DFT results

According to r²SCAN, the (001) surface plane of CuTa (No. 129) has a surface energy per unit area of 1.64 J/m².

At the r²SCAN level, Cu2NdPt3 (No. 191) shows an enthalpy of formation of -0.70 eV/atom.

According to r2SCAN+U, La3WO7 (P21/m) has a mass density of 7.24 g/cm^3 and a formation energy ΔE_cp relative to the most competing phases of 10 meV per atom.

According to r²SCAN, the (100) surface of MnCo10B3 (Fm-3m) has a surface energy per unit area of 2.59 J/m².

At the r²SCAN level, BaGe3O9Zr (No. 188) shows a mass density of 4.47 g/cm^3, a formation energy ΔE_cp relative to the most competing phases of 12 meV per atom and an E_coh of 5.69 eV/atom.

At the r2SCAN+U level, Mn2O5Tm (No. 55) (remark: 4f moments left out) shows a largest atomic magnetic moment of 3.27 μ_B, a μ_0M of 0.00 T and a ferromagnetic stabilization energy relative to the lowest competing magnetic order of -8 meV per magnetic atom.

According to r²SCAN, the (010) surface plane of BGaNb4 (No. 63) (slab: large) has a r²SCAN ΔE_ads(H) of -0.81 eV, an E_ads of OH (r2SCAN) of -1.969 eV and an atomic hydrogen adsorption energy minus OH adsorption energy from the r²SCAN meta-GGA of 1.16 eV.

At the r2SCAN+rVV10 level, BiP5 (No. 11) shows a cell volume per atom of 21.7 Å3/atom.